Simulation summary

Experimentally, CsPbCl3 (Pm-3m) has a bulk modulus of 20.5 GPa (cubic perovskite, 323 K, adiabatic, from single-crystal constants, pulse ultrasonic elastic constants). We ran MACE-MPA-0 (machine-learned potential) on cubic cesium lead chloride (Pm-3m, #221) and found that its K0 is 21 GPa. We ran PBEsol on orthorhombic ordered Sc0.75Ga0.25N (Pmmm, #47) (cell parameters taken from Sc3InN4) and found that its K0 is 158 GPa. We ran MACE-MPA-0 (machine-learned potential) on rhombohedral TaNb2TiC3 (R3m, #160) and found that its K0 is 236 GPa. When NiTi2 (Fm-3m) is calculated with optB86b-vdW, the K0 is 126 GPa.